First-principles data

DFT-LDA gives cubic MgLaScCd [F-43m] a DOS within ~0.2 eV of E_F of 1.198 states/eV per atom and a Fermi velocity averaged over the Fermi surface of 2.493 10⁵ m/s.